Calculated properties

At the r2SCAN level, NiTaZn (space group No. 51) shows a reflectivity at 450 nm of 55 %, a reflectivity at 550 nm of 55 %, a reflectivity at 633 nm of 57 % and a reflectivity at 650 nm of 57 %. At the r2SCAN level, AgGa4In3Sr2 (space group No. 115) shows a reflectivity at 450 nm of 56 %, a reflectivity at 550 nm of 60 %, a reflectivity at 633 nm of 54 % and a reflectivity at 650 nm of 54 %. At the r2SCAN level, CoInLa4Te (space group No. 63) shows a reflectivity at 450 nm of 39 %, a reflectivity at 550 nm of 45 %, a reflectivity at 633 nm of 47 % and a reflectivity at 650 nm of 48 %. According to r2SCAN, Sr3MgIn2 (space group P4/mmm) has a reflectivity at 450 nm of 57 %, a reflectivity at 550 nm of 62 %, a reflectivity at 633 nm of 63 % and a reflectivity at 650 nm of 62 %. At the r2SCAN level, Cr2PPt8 (space group No. 123) shows a reflectivity at 450 nm of 64 %, a reflectivity at 550 nm of 60 %, a reflectivity at 633 nm of 63 % and a reflectivity at 650 nm of 63 %. At the r2SCAN level, Ba2Sn3Zn (space group No. 69) shows a reflectivity at 450 nm of 41 %, a reflectivity at 550 nm of 46 %, a reflectivity at 633 nm of 46 % and a reflectivity at 650 nm of 46 %. According to r2SCAN+rVV10, AsGe2La6S3 (space group No. 12) has a reflectivity at 450 nm of 31 %, a reflectivity at 550 nm of 28 %, a reflectivity at 633 nm of 29 % and a reflectivity at 650 nm of 30 %. According to r2SCAN, FePZr (space group No. 129) has a reflectivity at 450 nm of 50 %, a reflectivity at 550 nm of 50 %, a reflectivity at 633 nm of 56 % and a reflectivity at 650 nm of 57 %. According to r2SCAN, Zr2NiAl (space group P21/m) has a reflectivity at 450 nm of 51 %, a reflectivity at 550 nm of 50 %, a reflectivity at 633 nm of 52 % and a reflectivity at 650 nm of 52 %. At the r2SCAN level, Ni9Sc2Ti (space group No. 123) shows a reflectivity at 450 nm of 61 %, a reflectivity at 550 nm of 64 %, a reflectivity at 633 nm of 67 % and a reflectivity at 650 nm of 66 %. At the r2SCAN level, Ag6AuIn (space group No. 123) shows a reflectivity at 450 nm of 81 %, a reflectivity at 550 nm of 87 %, a reflectivity at 633 nm of 88 % and a reflectivity at 650 nm of 88 %. At the r2SCAN level, Ga15In2Zn2 (space group No. 166) shows a reflectivity at 450 nm of 84 %, a reflectivity at 550 nm of 84 %, a reflectivity at 633 nm of 84 % and a reflectivity at 650 nm of 84 %. According to r2SCAN, Ba3N4Si2 (space group No. 74) has a reflectivity at 450 nm of 17 %, a reflectivity at 550 nm of 13 %, a reflectivity at 633 nm of 19 % and a reflectivity at 650 nm of 19 %. According to r2SCAN, Al5ScTi2 (space group No. 139) has a reflectivity at 450 nm of 54 %, a reflectivity at 550 nm of 56 %, a reflectivity at 633 nm of 57 % and a reflectivity at 650 nm of 58 %. According to r2SCAN, BaZnIn2Ge (space group Imm2) has a reflectivity at 450 nm of 59 %, a reflectivity at 550 nm of 60 %, a reflectivity at 633 nm of 55 % and a reflectivity at 650 nm of 55 %. At the r2SCAN level, HfInPd14 (space group No. 123) shows a reflectivity at 450 nm of 57 %, a reflectivity at 550 nm of 59 %, a reflectivity at 633 nm of 63 % and a reflectivity at 650 nm of 63 %. According to r2SCAN, ruthenium (space group No. 225) has a reflectivity at 450 nm of 77 %, a reflectivity at 550 nm of 74 %, a reflectivity at 633 nm of 73 % and a reflectivity at 650 nm of 74 %. According to r2SCAN, Au2In6Pt (space group No. 71) has a reflectivity at 450 nm of 73 %, a reflectivity at 550 nm of 57 %, a reflectivity at 633 nm of 55 % and a reflectivity at 650 nm of 58 %. At the r2SCAN level, YThPd6 (space group P4/mmm) shows a reflectivity at 450 nm of 55 %, a reflectivity at 550 nm of 53 %, a reflectivity at 633 nm of 53 % and a reflectivity at 650 nm of 53 %. At the r2SCAN level, Ca6NZn16 (space group No. 229) shows a reflectivity at 450 nm of 68 %, a reflectivity at 550 nm of 67 %, a reflectivity at 633 nm of 68 % and a reflectivity at 650 nm of 70 %. According to r2SCAN, CaGaInIr (space group No. 36) has a reflectivity at 450 nm of 48 %, a reflectivity at 550 nm of 50 %, a reflectivity at 633 nm of 58 % and a reflectivity at 650 nm of 60 %. According to r2SCAN, Pt3Ta (space group No. 59) has a reflectivity at 450 nm of 54 %, a reflectivity at 550 nm of 52 %, a reflectivity at 633 nm of 51 % and a reflectivity at 650 nm of 51 %. At the r2SCAN level, Sc3MgZn8 (space group P3m1) shows a reflectivity at 450 nm of 52 %, a reflectivity at 550 nm of 61 %, a reflectivity at 633 nm of 65 % and a reflectivity at 650 nm of 65 %. At the r2SCAN level, MoRuTaV (space group No. 99) shows a reflectivity at 450 nm of 59 %, a reflectivity at 550 nm of 61 %, a reflectivity at 633 nm of 63 % and a reflectivity at 650 nm of 64 %.